Calculated properties

Calculations on WS2 [P-6m2] (at 4.5 GPa) with GFN1-xTB (tight binding) yield an electron effective mass of 0.76 m₀.

With DFT-LDA, we obtain for TaOBr2I [C2/m, monoclinic] (remark: doubtful) an electron effective mass of 2.40 m₀.

Calculations on Ga2AlB2As5 [Cm, monoclinic] with DFT (PBEsol) (remark: doubtful: the gap is so narrow that the bands may be inverted) yield an electron effective mass of 0.34 m₀.

Calculations on ZnGa2S4 [P-3m1, trigonal] (at 8 GPa) with rev-vdW-DF2 yield an electron effective mass of 0.44 m₀.